Ni4Co3Pt (P4/mmm), substitutional Cu impurity at the Ni site (Cu_Ni) (next to 4 Co, 4 Ni and 4 Pt), 25% Cu doping
functional: DFT (PBE)
electronic DOS in a window of about ±0.4 eV centered on the Fermi energy: 1.217 states/eV per atom
degree of spin polarisation around E_F: -65.41 %
total spin moment m_s of the cell: 7.316 μ_B
max. atomic spin moment m_s: 1.799 μ_B

TaW3S4Se4 (P3m1), substitutional Al impurity at the W site (Al_W) (site 1 of 3), 1/9 substitution
functional: DFT (PBE)
electronic DOS in a window of about ±0.4 eV centered on the Fermi energy: 0.330 states/eV per atom

PdSe (P42/m)
functional: DFT-LDA
electronic DOS in a window of about ±0.4 eV centered on the Fermi energy: 0.224 states/eV per atom

Ag3Cu3Sn2 (Pmm2), In substituting for Sn (site 2 of 2), 12.5% In
functional: DFT (PBEsol)
remark: doubtful
electronic DOS in a window of about ±0.4 eV centered on the Fermi energy: 0.265 states/eV per atom

Pt2Se3Te (P-3m1), neutral Se vacancy (site 2 of 3), 36-atom cell
functional: r2SCAN+rVV10
electronic DOS in a window of about ±0.4 eV centered on the Fermi energy: 0.319 states/eV per atom

ZrTa2C3 (P-3m1), neutral H interstitial (H_i), periodic cell with 36 atoms
functional: DFT (PBEsol)
electronic DOS in a window of about ±0.4 eV centered on the Fermi energy: 0.277 states/eV per atom

ThSbSe (P4/nmm), neutral Se vacancy (V_Se), periodic cell with 24 atoms
functional: r2SCAN+SOC
electronic DOS in a window of about ±0.4 eV centered on the Fermi energy: 0.519 states/eV per atom

Ti3MoAl2N2 (P3m1), substitutional B impurity at the N site (B_N) (next to 6 Ti), 1/8 substitution
functional: DFT (PBE)
electronic DOS in a window of about ±0.4 eV centered on the Fermi energy: 0.503 states/eV per atom

ordered W0.5Mo0.5Te2, substitutional As impurity at the Te site (As_Te) (site 4 of 4) in a sheet, 12.5% As doping
functional: DFT (PBE)
electronic DOS in a window of about ±0.4 eV centered on the Fermi energy: 0.332 states/eV per atom

TaNi2 (I4/mmm)
functional: r2SCAN meta-GGA
electronic DOS in a window of about ±0.4 eV centered on the Fermi energy: 0.422 states/eV per atom

TaNbC2 (P-6m2)
functional: DFT (PBEsol)
electronic DOS in a window of about ±0.4 eV centered on the Fermi energy: 0.422 states/eV per atom

AuCu2AsSe4 (P-42m)
functional: PBE+D4
electronic DOS in a window of about ±0.4 eV centered on the Fermi energy: 0.528 states/eV per atom

Ta3Nb3C2N4 (Pm), substitutional O impurity at the N site (O_N) (site 4 of 4), 25% O doping
functional: SCAN
electronic DOS in a window of about ±0.4 eV centered on the Fermi energy: 0.131 states/eV per atom

NbW2MoSe8 (P3m1), In substituting for W (site 2 of 2), 1 in 8
functional: DFT (PBEsol)
electronic DOS in a window of about ±0.4 eV centered on the Fermi energy: 0.360 states/eV per atom

Ti2NbVGe8 (C222)
functional: r2SCAN meta-GGA
electronic DOS in a window of about ±0.4 eV centered on the Fermi energy: 0.395 states/eV per atom
TiVGe4–TiNbGe4 mixing energy (F222 endmembers as reference): 0.972 meV per atom

LiFeAs (P4/nmm), neutral native Li interstitial (Li_i), periodic cell with 24 atoms
functional: DFT (PBE)
remark: doubtful
electronic DOS in a window of about ±0.4 eV centered on the Fermi energy: 0.578 states/eV per atom
degree of spin polarisation around E_F: -16.17 %
total spin moment m_s of the cell: 2.715 μ_B
max. atomic spin moment m_s: 1.624 μ_B

CoSn2 (I4/mcm), substitutional Bi impurity at the Sn site (Bi_Sn), 1/16 substitution
functional: DFT (PBE)
electronic DOS in a window of about ±0.4 eV centered on the Fermi energy: 0.551 states/eV per atom

Ta2W2Se7Te (P3m1), substitutional I impurity at the Se site (I_Se) (site 5 of 7), 1/21 substitution
functional: optB88-vdW
electronic DOS in a window of about ±0.4 eV centered on the Fermi energy: 0.418 states/eV per atom

RuAl2 (P4/mmm)
functional: DFT (PBE)
electronic DOS in a window of about ±0.4 eV centered on the Fermi energy: 0.365 states/eV per atom

PtSSe (P-3m1), neutral S interstitial, 24-atom cell
functional: PBE+D3(BJ)
electronic DOS in a window of about ±0.4 eV centered on the Fermi energy: 0.180 states/eV per atom

CsOs2O6 (I41/amd)
functional: DFT (PBE)
remark: doubtful: the average over energy may be far from the value at the Fermi level itself, and can even change the other way
electronic DOS in a window of about ±0.4 eV centered on the Fermi energy: 0.604 states/eV per atom

TiAl3O6 (R3), neutral Al vacancy (site 1 of 3), 40-atom cell
functional: r2SCAN+D3(BJ)
remark: doubtful
electronic DOS in a window of about ±0.4 eV centered on the Fermi energy: 0.116 states/eV per atom
degree of spin polarisation around E_F: 82.89 %

kotulskite (PdTe) (P63/mmc), neutral Pd vacancy, 32-atom cell
functional: DFT (PBEsol)
electronic DOS in a window of about ±0.4 eV centered on the Fermi energy: 0.511 states/eV per atom

OsSe2 (Pa-3)
functional: DFT (PBE)
remark: doubtful
electronic DOS in a window of about ±0.4 eV centered on the Fermi energy: 0.082 states/eV per atom